Computed values

- OH/H-terminated Si(100)-(2×1) (one of each per dimer, all OH on the same side of the dimer row), band of the C-H stretch of CH2 bonded to C and N (the higher in wavenumber of 2 such; one mode per cell) at the reacting site after the step O-H* + Hf(NEtMe)4 → O-Hf(NEtMe)3* + HNEtMe, computational cell 1.2 nm² in area: PBEsol (remark: the product may have lower forms) mean length of the stretching bonds 1.108 Å
- a-Si3N4 with NH2 and NH surface densities of 4.3 and 4.3 nm⁻², band of the antisymmetric N-H stretch of weakly hydrogen-bonded NH2 bonded to Si (mixed with the symmetric N-H stretch of hydrogen-bonded NH2 bonded to Si; one mode per cell), computational cell 1.2 nm² in area: PBEsol (remark: one small patch, and a learned potential made the glass) mean length of the stretching bonds 1.029 Å
- hydroxylated MgO(111), with 13.1 bridging OH per nm², band of the antisymmetric Mo-O stretch of O bonded to Mo (one mode per cell) at the reacting site after the step O-H* + MoO2Cl2 → O-MoO2Cl* + HCl, 0.9 nm² cell: PBEsol (remark: the product may have lower forms) mean length of the stretching bonds 1.710 Å
- amorphous SiO2 surface with 4.1 OH groups per nm², band of the symmetric C-H stretch of CH2 bonded to two C (mixed with the symmetric C-H stretch of CH2 bonded to C and Si; one mode per cell) at the reacting site after the step O-H* + Si(nPr)Cl3 → O-Si(nPr)Cl2* + HCl, computational cell 1.5 nm² in area: r²SCAN+rVV10 (remark: one small patch, and a learned potential made the glass; the product may have lower forms) mean length of the stretching bonds 1.096 Å, Cartesian force constant between the bond's two atoms (along the bond) 28.8 eV/Å², share of the named motion in the band 60 %